{"compound": "ScHf3C4", "space_group": "Pm-3m, no. 221", "method": "DFT (r2SCAN)", "formation energy [eV per atom]": -0.91}
{"compound": "NiGa4", "space_group": "I4/mmm", "system": "(103) surface, no spin", "method": "DFT (r2SCAN)", "surface energy [J/m²]": 0.92}
{"compound": "Ni3Pt2Ga10", "space_group": "R-3m, no. 166", "system": "(01-12) face, NM calculation", "method": "DFT (r2SCAN)", "work function [eV]": 4.36}
{"compound": "Ti4Sb3Te", "space_group": "P6_3/mmc, no. 194", "method": "DFT (r2SCAN)", "formation energy [eV per atom]": -0.61}
{"compound": "TiVN", "space_group": "I-4m2, no. 119", "system": "hydrogen at an interstitial site", "method": "DFT (r2SCAN)", "binding energy of one added H atom [eV]": 0.56, "volume that one added H atom takes up [Å³]": 0.1, "change of the cell's net moment with one H atom added [μB]": -0.50}
{"compound": "PrNiSb", "space_group": "F-43m, no. 216", "method": "r2SCAN+rVV10", "volume [Å³ per atom]": 22.9}
{"compound": "BaSiP2", "space_group": "C2/c, no. 15", "method": "DFT (r2SCAN)", "magnetic moment [μB per atom]": 0.00}
{"compound": "Ca4GeSiO8", "space_group": "P2_1/m, no. 11", "system": "(1 0 0) face", "method": "r2SCAN+rVV10", "semilocal ionisation energy [eV]": 4.66, "semilocal electron affinity [eV]": 0.32}
{"compound": "K3Li6BaMn2O8", "space_group": "C2/c", "method": "r2SCAN+U", "computed band gap [eV]": 1.16}
{"compound": "MnAs2O6", "space_group": "P-31m, no. 162", "method": "DFT (r2SCAN)", "overpotential of oxygen evolution [V]": 0.65, "free energy of the step from OH to O [eV]": 1.88, "free energy of adsorbed OH [eV]": 0.96, "distance from 1.6 eV of the free energy of the step from OH to O [eV]": 0.28}
{"compound": "CdB2O4", "space_group": "P63", "method": "r2SCAN+U, scaled to measurement", "energy of Mn²⁺'s emission from r2SCAN+U [eV]": 2.25}
{"compound": "Hf4Ta2TlB8Bi", "space_group": "Imm2, no. 44", "method": "DFT (PBEsol)", "mean surface energy of the equilibrium shape [J/m²]": 0.75, "share of the equilibrium shape on its main form of face [%]": 80, "flatness of the equilibrium shape": 7, "elongation of the equilibrium shape": 1.08, "sphericity of the equilibrium shape": 0.52, "formation energy of a 5 nm particle [eV per atom]": -0.629}